Computed values

Crystal, Space group, Theory, Result
TiRuTaVO8, Imm2, MACE-MPA-0 (machine-learned potential), Voigt–Reuss–Hill shear modulus 71.87 GPa; VRH Young's modulus 190.7 GPa; maximum phonon frequency at Γ (simulation cell) 746.7 cm-1; Hill-averaged Poisson ratio 0.326; polycrystalline longitudinal elastic wave velocity vl 6.670 km/s; S-wave velocity of the polycrystalline material 3.387 km/s
AlGaSi2O6, P31m, MACE-MPA-0 (machine-learned potential), Voigt–Reuss–Hill shear modulus 72.78 GPa; VRH Young's modulus 187.0 GPa; maximum phonon frequency at Γ (simulation cell) 769.4 cm-1; formation energy referenced to the P-31m phases of GaSiO3 and AlSiO3 -23.84 meV atom⁻¹; Hill-averaged Poisson ratio 0.285; polycrystalline longitudinal elastic wave velocity vl 8.247 km/s
chalcopyrite-type zinc silicon phosphide, -, DFT (r2SCAN), Voigt–Reuss–Hill shear modulus 59.92 GPa; VRH Young's modulus 148.2 GPa; elastic modulus C11 149.4 GPa; elastic modulus C12 62.31 GPa; elastic modulus C13 67.90 GPa; elastic modulus C33 148.1 GPa
tetragonal Pt2AgGa2, P4/mbm, PET-MAD-S 1.6 (machine-learned potential), Voigt–Reuss–Hill shear modulus 39.50 GPa; VRH Young's modulus 108.3 GPa; elastic modulus C11 185.3 GPa; elastic modulus C12 123.0 GPa; elastic modulus C13 99.09 GPa; elastic modulus C33 254.0 GPa
tetragonal Ti3RuPd4, P4/mmm, PET-OMAD-S (machine-learned potential), Voigt–Reuss–Hill shear modulus 55.66 GPa; VRH Young's modulus 151.5 GPa; elastic modulus C11 226.9 GPa; elastic modulus C12 179.5 GPa; elastic modulus C13 147.9 GPa; elastic modulus C33 229.8 GPa
orthorhombic MnCo5Ni4, Pmmm, MEAM (force field), Voigt–Reuss–Hill shear modulus 85.93 GPa; VRH Young's modulus 225.3 GPa; maximum phonon frequency at Γ (simulation cell) 307.3 cm-1; Hill-averaged Poisson ratio 0.311; polycrystalline longitudinal elastic wave velocity vl 5.982 km/s; S-wave velocity of the polycrystalline material 3.135 km/s
tetragonal ZrCo2As2, P4/nmm, MACE-MPA-0 (machine-learned potential), Voigt–Reuss–Hill shear modulus 42.17 GPa; VRH Young's modulus 117.2 GPa; elastic modulus C11 217.5 GPa; elastic modulus C12 140.3 GPa; elastic modulus C13 155.8 GPa; elastic modulus C33 258.1 GPa
monoclinic BaSeP2O8, C2/m, DFT-PBEsol, Voigt–Reuss–Hill shear modulus 36.96 GPa; VRH Young's modulus 92.76 GPa; Hill-averaged Poisson ratio 0.255; polycrystalline longitudinal elastic wave velocity vl 5.266 km/s; S-wave velocity of the polycrystalline material 3.020 km/s; Debye temperature from elastic constants 415.7 K